Simulation summary

| formula | space group | system | theory | result |
|---|---|---|---|---|
| K2BeSe2 | Ibam | - | r2SCAN+rVV10 | incompressibility 29 GPa |
| SnNb2WO8 | Amm2 | - | r2SCAN meta-GGA | cell volume per atom 13 Å³/atom |
| InNbO3 | R3m | - | r2SCANh | calculated band gap 0.7 eV |
| ordered Ga0.25Al0.75As | P-4m2 | - | r2SCAN meta-GGA | cell volume per atom 23 Å³/atom |
| Ba3MgTe2S3 | P63/m | temperature: 600, bands: hse06, carriers: electrons, doping: 19 | strained cells' levels (r2SCAN, without spin-orbit coupling) | conduction-band deformation potential 3.1 eV |
| Sc6N5 | C2/m | - | r2SCAN meta-GGA | calculated density 4.09 g/cm^3; formation energy ΔEcp relative to the most competing phases -18 meV per atom; cohesive energy (E_coh) 6.38 eV atom⁻¹; Fermi-level density of states 0.20 per eV per atom |
| BaTa2O6 | C2/m | - | r2SCANh | cell volume per atom 16 Å³/atom |
| copper(I) borate | R-3c | - | r2SCAN meta-GGA | net spin moment 0.0 μB/atom |
| Cd2Ni3O8 | C2/m | - | r2SCAN+U+rVV10 | net spin moment 0.0 μB/atom |
| (110) A15 Ta3Sb surface | - | - | r2SCAN meta-GGA | specific surface energy 2.1 J m⁻² |
| KGa5SnAsP5 | P3m1 | temperature: 300, mass of: As, mass: 31.0 | Boltzmann equation in the hybrid HSE06, with As's mass set to 31 | relative coherence contribution to the lattice thermal conductivity at room temperature (BTE, HSE06, mass of one element modified) 0.74 %; four-phonon scattering fraction for heat-carrying phonons at room temperature (BTE, HSE06, one element's mass changed) 13.2 %; 50% heat accumulation mean free path Λ50 at room temperature from the Boltzmann transport equation (HSE06, mass substitution on one element) 61.1 nm; κ_lat(300 K) along the a axis from the BTE with HSE06 force constants and mass substitution on one element 17.71 W m-1 K-1; BTE-calculated LTC along the b axis at room temperature using the HSE06 hybrid functional with one element assigned a different mass 17.71 W m-1 K-1; c-axis κL at room temperature (HSE06, phonon BTE, one element's mass modified) 2.43 W m-1 K-1 |
| RbTlCdSe3 | C2/c | - | r2SCAN+rVV10 | incompressibility 27 GPa |